Calculated properties

At the r2SCAN on r2SCAN+rVV10 geometries level, a Ta atom (bonded to 5 Cl, and to N of the surface) of intact adsorbed TaCl5 on NH2/NH-terminated a-Si3N4 (4.3 NH2 nm⁻², 4.3 NH nm⁻²) (adsorbate coverage of 0.86 per nm²) (remark: one small patch, and a learned potential made the glass; the surface is metastable, as it has a lower form; a bond of the surface opens; less sure, as electrons probably drifted into a level that the hole pulls down) shows a Bader charge of Ta (with the core hole, counting its charge) of 2.27 e and an adsorbate's gain of Bader electrons with the core hole (which overstates the charge transfer) of 0.43.
At the r2SCAN on r2SCAN+rVV10 geometries level, a surface Ta atom (bonded to 14 Ta; 2.2 Å below the surface's top heavy atom; one of 16 alike) of pristine tantalum (110) substrate shows a Bader charge of Ta (ground state) of 0.13 e and a Bader charge of Ta (with the core hole, counting its charge) of -0.78 e.
At the r²SCAN level, substitutional Ta on the Ru sublattice at an anti-phase boundary on (112) in ruthenium aluminide [Pm-3m] (1/2[11-1] shift, after a sideways translation away from the ideal geometry) shows a Bader charge of Ta (on the site nearest the fault plane) of 0.77 e, a distance from Ta to its nearest atom (on the site nearest the fault plane) of 2.495 Å, a Bader charge of Ta (far from the fault) of 0.77 e, a distance from Ta to its nearest atom (far from the fault) of 2.739 Å and a relaxation volume (far from the fault) of 7.1 Å³.
According to r²SCAN, Ta-for-W substitution in amorphous W2N (sample mean, one value per site) (remark: a learned potential made the glass) has a Bader charge of Ta of 0.96 e, a Bader volume of Ta of 14.3 Å³, a magnetic moment of Ta of 0.0 μB and a distance from Ta to its nearest atom of 2.38 Å.
At the r2SCAN on r2SCAN+rVV10 geometries level, a surface Ta atom (bonded to 5 N, and to O of the adsorbate; 0.7 Å below the adsorbate-free surface's top heavy atom; one of 2 alike) beside intact adsorbed acetylacetone (enol) on distorted, bare (100) slab of cubic TaN (adsorbate coverage of 0.65 per nm²) (remark: the thin slab distorts; the surface is metastable, as it has a lower form; at best metastable, as a reacted form is lower) shows a Bader charge of Ta (ground state) of 2.01 e, a Bader charge of Ta (with the core hole, counting its charge) of 1.50 e and a range of the initial-state Ta 4f7/2 shifts over the like atoms (highest less lowest) of 0.07 eV.
At the r2SCAN on r2SCAN+rVV10 geometries level, a Ta atom (in Cl4Ta; bonded to 4 Cl, and to 3 O of the surface) of the adsorbed product of the step O-H* + TaCl5 → O-TaCl4* + HCl on hydroxylated α-Al2O3(0001), with 15.3 bridging OH per nm² (coverage 0.73 per nm²) (remark: the product may have lower forms) shows a Bader charge of Ta (ground state) of 2.69 e, a Bader charge of Ta (with the core hole, counting its charge) of 2.42 e and an adsorbate's gain of Bader electrons with the core hole (which overstates the charge transfer) of 0.49.
At the r2SCAN on r2SCAN+rVV10 geometries level, a Ta atom (in Cl4Ta; bonded to 4 Cl, and to 2 O of the surface) of reacted TaCl5 (split into Cl4Ta (on Mo and O) and Cl (on Mo)) on Mo(110), with half a layer of O in threefold hollows (2×1) (coverage 0.89 per nm²) (remark: other products may be lower) shows a Bader charge of Ta (ground state) of 2.40 e, a Bader charge of Ta (with the core hole, counting its charge) of 1.94 e and an adsorbate's gain of Bader electrons with the core hole (which overstates the charge transfer) of 1.20.
At the r2SCAN (VASP) level, substitutional Ta on the Sc sublattice at an anti-phase boundary on (111) in scandium trialuminide [Pm-3m] (R = 1/2[1-10]) shows a Bader charge of Ta (on the site nearest the fault plane) of -0.8 e, a shortest Ta-Al distance (on the site nearest the fault plane) of 2.731 Å, a displacement of Ta off its site (on the site nearest the fault plane) of 0.07 Å, a Bader charge of Ta (far from the fault) of -0.7 e, a shortest Ta-Al distance (far from the fault) of 2.853 Å and a displacement of Ta off its site (far from the fault) of 0.01 Å.
According to r2SCAN on r2SCAN+rVV10 geometries, a Ta atom (bonded to 5 Cl, and to O of the surface) of intact adsorbed TaCl5 on silanol-terminated SiO2 (α-cristobalite, (101) face) with 4.9 single ≡Si–OH sites per nm² (adsorbate coverage of 0.61 per nm²) has a Bader charge of Ta (ground state) of 2.56 e, a Bader charge of Ta (with the core hole, counting its charge) of 2.28 e and an adsorbate's gain of Bader electrons with the core hole (which overstates the charge transfer) of 0.14.